Computed values

COS adsorbed on the clean Co(0001) surface (non-dissociative adsorption, θ = 1.19 nm⁻²) was studied in r2SCAN+rVV10 (remark: at best metastable, as a reacted form is lower in r2SCAN+rVV10), where its shortest interfacial S-Co bond, adsorbate S to substrate Co equals 2.36 Å, its largest change in d(S–C) from the free to the adsorbed molecule equals 0.026 Å and its largest change in d(C–O) from the free to the adsorbed molecule equals -0.004 Å.